According to BLYP+SOC, Fe2PtPd intermetallic (P4/mmm) (+0.8% biaxial strain in the (001) plane) has a D(E) averaged from about 0.2 eV below to about 0.2 eV above EF of 0.733 states/eV per atom, a largest on-site spin moment of 2.879 Bohr magnetons and a maximum on-site orbital magnetic moment (absolute value) of 0.099 Bohr magnetons. According to PBEsol, K2CaI2Br2 (Cm) (remark: doubtful) has an effective mass of electrons of 0.33 m₀.